Simulation summary

With PBEsol, we obtain for a zirconium substitutional on scandium (ZrSc) in Al3O6Sc (space group R3, rhombohedral) (sublattice concentration 1/4) a total spin moment per cell of 0.998 μB and a maximum atom-resolved spin moment of 0.469 μB.

Calculations on Al2InNP2 (space group Pm, monoclinic) with PBEsol yield a formation energy from the elements of -0.45 eV/atom.

Calculations on CGeSi2 (space group P-4m2, tetragonal) with r2SCAN yield a mean atomic volume of 15.1 Å³/atom.

With LDA, we obtain for the (001) facet of EuTe (space group Fm-3m, cubic) (15.9 Å thin film) (remark: doubtful: it includes the strain energy of another functional's geometry) an E_surf of 0.49 J m⁻².

Calculations on InLi2Lu (space group Fm-3m, cubic) with optB88-vdW yield a N(E) within ~0.4 eV of EF of 0.246 states/eV per atom.

Calculations on the (100) facet of ordered AlP0.2As0.8 (space group Imm2, orthorhombic) (8.0 Å thin film) with LDA yield a valence band maximum below the vacuum level of 5.63 eV.

With PBEsol, we obtain for a neutral O vacancy in rutile TiO2 (space group P42/mnm) (24-atom cell, O-rich) a defect formation enthalpy ΔHf of 4.87 eV.

With WC, we obtain for the (100) facet of NaSbZn (space group P4/nmm, tetragonal) (11.0 Å thin film) (remark: doubtful: so small a gap may close between the k-points) a calculated bandgap energy of 0.07 eV.